Computed values

Sc4SnSb2Se (I-42m) | DFT-r2SCAN | volume 34 Å³/atom
Ti2PtNiSi2 (R3m), +2.4% uniaxial strain along [11-20] | PET-OMat-S+D3(BJ) (machine-learned potential) | volume 15 Å³/atom
Lu2BiO2 (I4/mmm) | SOGGA | volume 18 Å³/atom
Au3Sn (Fm-3m) | PET-MAD-S 1.6 (machine-learned potential) | volume 19 Å³/atom